First-principles data

Compound  Symmetry  System  Functional  Remark  Surface energy [J/m²]
monoclinic Cu3Ag4  C2/m  (100) face, 9.4 Å film  DFT-LDA  doubtful: it includes the strain energy of another functional's geometry  1.44
tetragonal HgCd2S2Te  I-4m2  (100) face, 8.6 Å film  GGA-PBEsol  -  0.27